Calculated properties

compound & symmetry & case & method & remark & formation enthalpy [eV] \\
\hline
zinc-blende InN & - & point defect V(N)^{0}, 32-site supercell, μ_In at the In-rich limit & DFT-LDA & doubtful: it includes the strain energy of another functional's geometry & 1.6 \\
beta-Si3N4 & - & point defect V(N)^{0} (site 1 of 2), 42-site supercell, μ_N at the N-rich limit & PET-OMat-S (machine-learned potential) & - & 4.6 \\
monoclinic Ba1 C2 N2 S2 & C2/c & point defect V(C)^{0}, relative to the pure elements, supercell of 28 atoms & PET-OMat-S (machine-learned potential) & - & 2.1 \\
Ta2NbC3 & P-3m1 & neutral C interstitial, 24-atom cell, from the pure elements & PET-MAD-S 1.6 (machine-learned potential) & - & 5.1 \\
hexagonal Fe1 Ga2 Hf6 & P-62m & point defect Fe(Hf)^{0} (13-fold site), relative to the pure elements, supercell of 27 atoms & DFT-LDA & doubtful: it includes the strain energy of another functional's geometry & 1.7 \\
vacancy-ordered double perovskite Cs2HfI6 & - & point defect V(Cs)^{0}, relative to the pure elements, supercell of 36 atoms & revPBE & doubtful: it includes the strain energy of another functional's geometry & 4.4 \\
monoclinic Al3 As6 Ga2 In1 & Pm & point defect Cu(i)^{0}, relative to the pure elements, supercell of 24 atoms & MACE-MPA-0+D3(BJ) (machine-learned potential) & - & 1.2 \\
orthorhombic Ge1 O4 Sn1 & Cmmm & point defect V(O)^{0} (next to 2 Ge and 1 Sn), relative to the pure elements, supercell of 24 atoms & MACE-MPA-0 (machine-learned potential) & - & 3.7 \\
cubic Ba1 Hg1 & Pm-3m & point defect V(Hg)^{0}, 32-site supercell, μ_Hg at the Hg-rich limit & DFT (PBE) & - & 1.2 \\
GaAlAs2 & Pmc21 & neutral Al vacancy, 32-atom cell, from the pure elements & PET-OMat-S (machine-learned potential) & - & 3.7 \\
BaCdPF & P4/nmm & neutral F vacancy, 32-atom cell, from the pure elements & DFT (PBE) & - & 6.1 \\
tetragonal Al3 Au1 La1 & I4mm & point defect La(i)^{0}, relative to the pure elements, supercell of 25 atoms & PET-OMat-S (machine-learned potential) & - & 4.6 \\
cubic Al3 In1 N4 & Pm-3m & point defect O(i)^{0}, relative to the pure elements, supercell of 32 atoms & revTPSS & doubtful: it includes the strain energy of another functional's geometry & 0.3 \\
trigonal C2 Ge1 Si2 Sn1 & P3m1 & point defect V(Si)^{0} (next to 4 Ge), relative to the pure elements, supercell of 36 atoms & DFT-LDA & doubtful: it includes the strain energy of another functional's geometry & -0.8 \\
dhcp Pd & - & point defect C(i)^{0}, relative to the pure elements, supercell of 36 atoms & PET-MAD-S 1.6 (machine-learned potential) & - & 0.5 \\
Sn2SeTe & R-3m & neutral Se interstitial, 28-atom cell, from the pure elements & DFT (PBE) & doubtful: it includes the strain energy of another functional's geometry & 2.1 \\
trigonal Ge1 Si2 Sn1 & P3m1 & point defect V(Si)^{0} (next to 1 Ge and 3 Sn), relative to the pure elements, supercell of 36 atoms & r2SCAN meta-GGA & doubtful & 1.3 \\
TiTaSi4 & P21/m & neutral Si vacancy (site 4 of 4), 24-atom cell, from the pure elements & PET-OMat-S (machine-learned potential) & - & 0.9 \\
trigonal Ba1 Cd2 Sb2 & P-3m1 & point defect V(Ba)^{0}, relative to the pure elements, supercell of 30 atoms & DFT (PBE) & - & 3.8 \\
In3Al2P4As & Cm & neutral P vacancy (site 2 of 4), 30-atom cell, from the pure elements & PET-OMAD-S (machine-learned potential) & - & 2.4 \\
tetragonal Ni1 S1 & P4_2/mmc & point defect V(Ni)^{0}, 32-site supercell, μ_S at the S-rich limit & RPBE & doubtful: it includes the strain energy of another functional's geometry & 0.6 \\
rock-salt LaSe & Fm-3m & neutral La interstitial, 32-atom cell, La-rich & PET-MAD-S 1.6 (machine-learned potential) & - & 5.4 \\
monoclinic K2 Nb1 O6 Sb1 & Pm & point defect V(O)^{0} (site 5 of 5), relative to the pure elements, supercell of 30 atoms & DFT (PBEsol) & - & 3.1 \\
Ga5AlN5P & R3 & neutral P-on-N antisite (site 3 of 3), 24-atom cell, from the pure elements & PBE+D3(BJ) & doubtful: it includes the strain energy of another functional's geometry & 2.3 \\